Computed values

Calculations on a Rh vacancy in RhSi (P213, no. 198) with PBEsol + dilute-defect thermodynamics with r2SCAN vibrations (remark: the same calculation in r2SCAN missed its lab check on diffusion in compounds) yield a log10 of the equilibrium concentration per lattice site at 400 °C (stoichiometric crystal) of -9.2, a log10 of the equilibrium concentration per lattice site at 400 °C (0.2 at.% excess Rh) of -14.6 and a log10 of the equilibrium concentration per lattice site at 400 °C (0.2 at.% excess Si) of -2.4.
Calculations on the surface reaction BH2N(C(CH3)(NCH3))(CH3)(ads) → Me-amd(ads) + BH2(ads) on Rh(111) (Me-amd: N,N'-dimethylacetamidinate) with r2SCAN+rVV10//rev-vdW-DF2 (remark: not checked against measurements; the slab's lower magnetic state isn't used) yield a reaction energy (each species adsorbed separately) of 0.41 eV.
With HSE06 on r2SCAN geometries, we obtain for the metal with the most spin at an O vacancy (charge +1) in amorphous InGaZnO4 (cooled at 3 K/ps) (remark: not checked against measurements; a learned potential made the glass; this method's Ga and In couplings were 30 to 70% too small in two measured radicals; the isotropic part lacks core polarization; such forms are almost never the stable ones; most sites may ionize in a larger cell) an isotropic ¹¹⁵In hyperfine coupling (mean over 11 sites where that is In) of 3655 MHz, an isotropic ¹¹⁵In hyperfine coupling (lowest of 11 sites where that is In) of 1550 MHz, an isotropic ¹¹⁵In hyperfine coupling (highest of 11 sites where that is In) of 6527 MHz, a scatter (1σ) of the isotropic ¹¹⁵In hyperfine coupling (over 11 sites where that is In) of 1470 MHz, an isotropic ¹¹⁵In hyperfine coupling (mean over the 4 sites where it's bonded to 4 O) of 3868 MHz and an isotropic ¹¹⁵In hyperfine coupling (mean over the 6 sites where it's bonded to 5 O) of 3034 MHz.
With binary-encounter-Bethe (BEB) theory on Hartree-Fock orbitals with an ωB97M-V threshold, we obtain for gaseous NbO(NH2) (name: amidooxoniobium) (remark: not checked against measurements; Hartree-Fock's electronic state may differ from DFT's) a total electron-impact ionization cross section at 8 eV of 0.182 Å², a total electron-impact ionization cross section at 10 eV of 0.585 Å², a total electron-impact ionization cross section at 12 eV of 1.08 Å², a total electron-impact ionization cross section at 15 eV of 2.12 Å², a total electron-impact ionization cross section at 20 eV of 3.99 Å² and a total electron-impact ionization cross section at 30 eV of 6.41 Å².
With DFT (PBEsol), we obtain for a Re-for-Ti substitution in rock-salt TiN (Fm-3m, no. 225) (remark: not checked against measurements) a relaxation volume of 0.6 Å³, a slope of the formation energy with tensile biaxial strain in the (001) plane of -19 meV/% and a slope of the formation energy with tensile strain under uniaxial stress along [100] of -8 meV/%.
Calculations on the reaction MoCl5 → MoCl4* + Cl* at a full inhibitor layer of pyridine (bound by pyridine → C5H4N* + ½ H2; 4.7 per nm²) on bare W(110) surface (1.48 nm² supercell, gas pressure 10 Pa) with transition-state theory on rev-vdW-DF2//r2SCAN+rVV10 (remark: not checked against measurements; each molecule is taken to wait as the bound ion; from a constrained structure, not a true saddle; the adsorbed precursor is ionized, so this holds only at about one per cell; the inhibitors move aside, over an unknown barrier; the top may be a constrained point on the way into the layer; with estimated vibrations) yield a Arrhenius activation energy of the reaction from the adsorbed state (400 °C) of 1.01 eV, a log10 of the rate constant of the reaction from the adsorbed state in s⁻¹ (400 °C) of 4.6 and a log10 of the forward rate per site in s⁻¹, ignoring the reverse reaction (400 °C) of 3.8.
Calculations on the fifth transition state in the aqueous cleavage of the Si-N bond of Si(OSiH3)(NH2)2-NHSiH3 (a cluster model of silicon oxynitride) by HF with H3O⁺ (3 further explicit waters, etchant at 1 mol/L, its parts already together, associative path; at this point: 2 H transfers) with B3LYP-D4/C-PCM yield a Si-N distance (bond to the leaving group) of 1.842 Å and a magnitude of the imaginary frequency of 689 cm-1.
With r2SCAN-D4//ωB97X-D3(BJ), we obtain for the gas-phase dissociative electron attachment e⁻ + AlMe(nBu) → AlMe + nBu⁻ (remark: not checked against measurements) a thermochemical threshold energy at 0 K of 1.98 eV.